Calculated properties

Ba2ZrGeO6 (P4/mmm)
functional: vdW-DF3-opt2
electron effective mass m*: 0.32 m_0

RbK3Na2As2 (P3m1)
functional: HSE06 hybrid DFT
theoretical smallest direct gap: 0.682 eV

Y10PN (P2/m)
functional: HSE06 hybrid DFT
electronic DOS in a window of about ±0.4 eV centered on the Fermi energy: 0.968 states/eV per atom

RbCu4S3 (P4/mmm)
functional: HISS
theoretical bandgap energy: 0.0 eV

CrPd4Au (Pmmm)
functional: GGA-PBEsol
average volume per atom: 15 Å3/atom

MoTa3Nb2C3 (P3m1)
functional: r2SCAN meta-GGA
remark: doubtful
electronic DOS in a window of about ±0.2 eV centered on the Fermi energy: 0.324 states/eV per atom

Sn4Ge7Si (P3m1), -1% biaxial strain in the (0001) plane
functional: MS2
electronic DOS in a window of about ±0.4 eV centered on the Fermi energy: 0.161 states/eV per atom

VRh (Pm-3m)
functional: r2SCAN meta-GGA
total magnetic moment per atom: 1.0 μB per atom

ordered BaTe0.25Se0.75 (R-3m)
functional: RS-DDH
theoretical bandgap energy: 2.9 eV

AuCu2SbS4 (I-42m), +2% strain along the [001] axis, no transverse cell relaxation
functional: HSE06 hybrid DFT
remark: doubtful
theoretical smallest direct gap: 0.525 eV

ordered NaSe0.75S0.25 (P3m1)
functional: DFT-LDA
heat of formation: -0.8 eV/atom

TiNbMo6 (P4/mmm)
functional: r2SCAN meta-GGA
phonon contribution to the basal-plane electrical resistivity at 300 K: 6.323 μΩ-cm
c-axis ρ_e-ph at 300 K: 6.214 μΩ-cm
λ_ep: 0.309
mean free path of electrons at 300 K: 12.95 nm

Ga2AlAsS3 (Cm)
functional: GGA-PBEsol
remark: doubtful
static relative permittivity: 10

RbCoF6 (R-3m)
functional: r2SCAN meta-GGA
remark: doubtful: two programs disagree under PBEsol
largest on-site spin moment: 1.455 Bohr magnetons

Li2TeBr6 (R-3)
functional: rVV10
average volume per atom: 28 Å3/atom

Nb2WB6 (R-3m)
functional: optB88-vdW
heat of formation: -0.5 eV/atom